Compound, Space group, Functional, Average volume per atom [Å³/atom]
beta-Ge3N4, -, PET-OMat-S (machine-learned potential), 12.7
YTi2Si2 (yttrium titanium silicide), #164, PBEsol, 20.2
ScGaO3 (scandium gallium oxide), #148, MACE-MPA-0 (machine-learned potential), 11.1
ordered Al0.25In0.5Ga0.25As0.25P0.75, #8, LDA, 22.8